Calculated properties

Pd2Ni5IrSi8 (space group Cm); MACE-MPA-0 (machine-learned potential); shear modulus (Hill average) 71.24 GPa; Young's modulus (Hill average) 186.4 GPa; highest zone-centre vibration of the computed cell 378.0 cm⁻¹; energy of mixing from PdNi3Si4 and PdIr3Si4 in the Pm structure 1.952 meV/atom